Computed values

Task: estimate the HISS result for AuSrP (I-4m2, #119).
Answer: mean atomic volume 23.2 Å3/atom

Q: What does HSE06 give for Cd3Fe4Ge (P4/mmm, #123) (remark: doubtful: it relaxed to a cell whose proportions differ from the given one's by over 8%)?
A: The mean atomic volume is 16.5 Å3/atom.

Task: estimate the MEAM (force field) result for Ni4CoMn3 (P4/mmm, #123) (biaxially strained by +3% in the (001) plane).
Answer: mean atomic volume 11.8 Å3/atom

Q: What does r2SCAN-L give for La6O6SeS2 (P-31m, #162)?
A: The mean atomic volume is 20.0 Å3/atom.